DFT results

InAl3Sb4 (Cm), (010) surface, 4.4 Å film
functional: r2SCAN
surface energy: 0.49 J/m²

rhombohedral Al6AuLa2Ge4 (10-11) (R-3m), 11.0 Å film
functional: r2SCAN
surface energy: 1.07 J/m²

orthorhombic SnIrY (001) (Pnma), 8.0 Å film
functional: HSE06
remark: doubtful: it includes the strain energy of another functional's geometry
surface energy: 1.49 J/m²

cubic SnRuVTi (110) (F-43m), 4.4 Å film
functional: HSE12s
remark: doubtful: it includes the strain energy of another functional's geometry
surface energy: 2.02 J/m²

Sc2Te (C2/m), (100) surface, 15.0 Å film
functional: PET-MAD-S 1.6 (machine-learned potential)
surface energy: 0.59 J/m²

orthorhombic AlPt4Sc2Ge (010) (Amm2), 8.8 Å film
functional: PBEsol
surface energy: 1.84 J/m²

hexagonal ScLuY2O6 (11-20) (P-6m2), 7.2 Å film
functional: r2SCAN
surface energy: 1.36 J/m²

orthorhombic GaCsH4 (100) (Pnma), 14.8 Å film
functional: vdW-DF3-opt2
remark: doubtful: it includes the strain energy of another functional's geometry
surface energy: 0.23 J/m²

tetragonal AuRbS2 (100) (P4/mbm), 15.3 Å film
functional: r2SCAN
surface energy: 0.22 J/m²

tetragonal Ga2Ti2Y (100) (I4/mmm), 8.0 Å film
functional: PET-OMat-S (machine-learned potential)
surface energy: 1.44 J/m²

KHfO3 (C2/c), (110) surface, 7.7 Å film
functional: HSE06
remark: doubtful: it includes the strain energy of another functional's geometry
surface energy: 0.32 J/m²

rhombohedral Sc2SiS (11-20) (R-3m), 3.7 Å film
functional: r²SCAN+rVV10
surface energy: 1.36 J/m²

orthorhombic CoNbGe (001) (Pnma), 3.5 Å film
functional: PBEsol
surface energy: 2.53 J/m²

hexagonal InZr4C2S (11-20) (P-6m2), 6.7 Å film
functional: r2SCAN
surface energy: 2.17 J/m²

monoclinic Ca4Sr3Ba2 (001) (C2/m), 8.6 Å film
functional: r2SCAN
surface energy: 0.42 J/m²

tetragonal Co8Fe (100) (I4/mmm), 3.7 Å film
functional: PBEsol
surface energy: 2.97 J/m²

rhombohedral YSiO (11-20) (R-3m), 3.8 Å film
functional: PBEsol
surface energy: 1.28 J/m²

tetragonal AlAu8 (101) (I4/mmm), 14.4 Å film
functional: HSE06
remark: doubtful: it includes the strain energy of another functional's geometry
surface energy: 0.99 J/m²

orthorhombic dibarium silicide (010) (Pnma), 5.3 Å film
functional: PBEsol
surface energy: 0.38 J/m²

ScHfGe4 (Amm2), (010) surface, 5.7 Å film
functional: r2SCAN
remark: doubtful: the cells may differ in a second way, such as a distortion that only some of them made, so their differences needn't come from the stated change
surface energy: 1.72 J/m²

monoclinic SnPt5 (100) (C2/m), 12.5 Å film
functional: r2SCAN
surface energy: 1.81 J/m²

tetragonal InV2 (110) (I4/mmm), 4.5 Å film
functional: LDA
remark: doubtful: it includes the strain energy of another functional's geometry
surface energy: 1.92 J/m²

hexagonal RuY3Ba (10-10) (P63/mmc), 6.7 Å film
functional: PET-OMAD-S (machine-learned potential)
surface energy: 0.36 J/m²

orthorhombic InMgLiO3 (010) (Imm2), 8.6 Å film
functional: HSE06
surface energy: 0.91 J/m²